zinc-blende GaAs (F-43m), Si on Ga's site next to a vacancy of Ga, charge -2, Cs symmetry; RPBE at r2SCAN's lattice; ⟨d(Si–As)⟩ (defect Si, 4 neighbors, 64-site cell, 1 k-point) 2.399 Å